First-principles data

Compound & Space group & Case & Method & Remark & Result \\
\hline
SrCu2S2 & I4/mmm & - & PET-MAD-S 1.6 (machine-learned potential) & - & elastic stiffness c44 22.51 GPa; polycrystalline Poisson's ratio ν (Hill average) 0.300; v$_L$ (polycrystal) 4.841 km s⁻¹; transverse acoustic velocity v$_T$ in polycrystalline form 2.590 km s⁻¹; θ$_D$ from the mean sound velocity 329.9 K \\
tetragonal LaTi$_2$Ni & P4/mmm & - & PET-OMat-S (machine-learned potential) & without LO-TO splitting & highest Γ-point phonon frequency 224 cm^-1 \\
trigonal Li$_3$HfZr$_2$Se$_6$ & P-31m & - & PET-OMAD-S (machine-learned potential) & - & bulk modulus K 53 GPa \\
cubic Pd$_3$In & Pm-3m & uniaxial strain ε = -1% along [001] & DFT-HSE06 & without LO-TO splitting & highest Γ-point phonon frequency 195 cm^-1 \\
ZnHg4STe4 & Imm2 & - & DFT-PBEsol & without LO-TO splitting & highest Γ-point phonon frequency 221 cm^-1 \\
monoclinic Rb$_2$HfCl$_2$I$_4$ & C2/m & - & DFT (LDA) & - & volume per atom 33.3 Å³/atom \\
orthorhombic W$_2$IrCu & Cmmm & - & optB88-vdW & - & ΔH$_f$ 0.06 eV/atom \\
tetragonal InGa$_2$Sn & P4/mmm & - & OFR2 & - & ΔH$_f$ 0.12 eV/atom \\
tetragonal LaTaN$_2$Te & P4mm & - & DFT-PBEsol & - & G$_H$ 38.16 GPa; VRH Young's modulus 102.5 GPa; elastic stiffness c11 199.8 GPa; elastic stiffness c12 90.16 GPa; elastic stiffness c13 74.05 GPa; elastic stiffness c33 131.7 GPa \\
rhombohedral ZnIn$_2$TiO$_6$ & R3 & uniaxial strain ε = -4.5% along [0001] & DFT-HSE06 & - & computed E$_g$^dir 4.208 eV \\
orthorhombic HfAuZn$_2$ & Immm & - & DFT-HSE06 & - & volume per atom 16.5 Å³/atom \\
tetragonal Sc$_3$MnIn$_2$ & P4/mmm & - & PBEsol+DMFT & - & largest local d moment surviving at long times in the paramagnet 1.417 Bohr magnetons; largest instantaneous d-shell magnetic moment 2.339 Bohr magnetons; quasi-particle mass in units of the bare band mass 1.776 \\